Simulation summary

At the DD-RSH-CAM level, Ca3Al2O6 (I4/mmm) shows a calculated band gap E_g of 5.90 eV.
At the HSEsol level, LaAgF4 (P-6, #174) shows a calculated band gap E_g of 4.79 eV.